First-principles data

triclinic LiS6V3 (#2), u: 5.1, double counting: fixed, kelvin: 600; PBEsol+DMFT at 600 K with U = 5.1 eV and a fixed double counting, paramagnetic; charge gap of the paramagnetic DMFT solution: 0.0 eV; DFT+DMFT mass enhancement factor: 1.8; linear specific-heat coefficient γ (DMFT, per f.u.): 46.8 mJ/(mol K²); largest long-lived local moment of the paramagnet along a single axis from dynamical mean-field theory: 0.8 Bohr magnetons; maximum instantaneous local moment along a single axis (DMFT): 1.95 Bohr magnetons
Pd2BrCl3 (P1); r2SCAN+rVV10; atomic volume: 24.0 Å3/atom
K2MoBr4F2 (I4/mmm); r2SCAN+rVV10; atomic volume: 26.2 Å3/atom
trigonal MnO3Zn2 (#157); r2SCAN+U; atomic volume: 12.3 Å3/atom
orthorhombic Os4W (#63); r2SCAN; magnetic moment per atom: 0.00 μB per atom
trigonal Ir2K3O9Y (#164); r2SCAN; ρ_calc: 6.17 g/cm³; E_hull (compound itself excluded from the hull): 39 meV per atom; E_coh: 4.75 eV per atom
tetragonal Ba2CuMn3Sb4 (#122); PBE; heat of formation: -0.39 eV per atom
triclinic Co3O8Sr2 (#2); r2SCAN+U; ρ_calc: 5.10 g/cm³; E_hull (compound itself excluded from the hull): 70 meV per atom
tetragonal Cr2Si6W (#139); r2SCAN; atomic volume: 12.3 Å3/atom
cubic S4TaTl3 (#218); r2SCAN+rVV10; calculated band gap: 1.43 eV; vs experimental value: S4TaTl3 (I-43m): optical gap = 2.6 eV (optical transmittance edge)
cubic ordered Ba0.5Ca0.5TiO3 (#225); r2SCAN; ρ_calc: 5.06 g/cm³; E_hull (compound itself excluded from the hull): 57 meV per atom; E_coh: 6.42 eV per atom
KLiF2 (P4/nmm); r2SCAN0; atomic volume: 12.9 Å3/atom